Calculated properties

crystal; symmetry; theory; theoretical bandgap [eV]
Ge3Si5; Pmm2; RPBE; 0.44